Calculated properties

Compound & Case & Functional & Remark & Result \\
\hline
amorphous Ga-Zn oxide (Ga:Zn = 1:2) & mean spectrum of 8 random O atoms, defect-free, quenched sample 3, 1 eV broadening, energy scale calibrated to ZnO's measured peak & r²SCAN with a full core hole & not checked against measurements; a learned potential made the glass & O K-edge peak absorption cross section (single peak) 1.06 Mb \\
sapphire (alumina) & Re on the Al site, ground-state structure at each charge state q & r²SCAN & not checked against measurements & trace of the relaxation volume tensor for q = -1, E$_F$ at the VBM 10.2 Å³; relaxation volume for q = -1, E$_F$ at the CBM 2.3 Å³ \\
amorphous In-Zn oxide (In:Zn = 1:5) & Zn atom (bonded to 4 O; 2.93 Å from the defect) at interstitial H (charge -1; as H on metal; nearest metals Zn at 1.7 Å, Zn at 1.7 Å, Zn at 2.9 Å, Zn at 3.1 Å and Zn at 3.2 Å) & HSE06 on r²SCAN geometries & such values missed their lab check; a learned potential made the glass; usually not the lowest form at this charge & ⁶⁷Zn quadrupole coupling constant (C_Q) -29.6 MHz \\
the reaction SiH2Cl2* → SiHCl2* + H* on Si-terminated MnP-type RhSi(011) (axes b < a < c) precovered with 12.6 Si per nm² & 1.58 nm² cell & rev-vdW-DF2 & not checked against measurements; the search may have missed a lower arrangement of the layer & surface reaction energy ΔE, each adsorbate in its own cell -0.75 eV \\